Task: estimate the r2SCAN result for V2FePt8 (C2/m).
Answer: V–Pt nearest-neighbor distance 2.66 Å and Fe–Pt nearest-neighbor distance 2.70 Å

Task: estimate the r2SCAN+U result for Cu2Co3O8 (P-1).
Answer: effective electron mass at 20° to the b* axis 1.0 m_e, electron mass 3° off the a-axis 5.1 m_e and electron effective mass perpendicular to the ab plane 38 m_e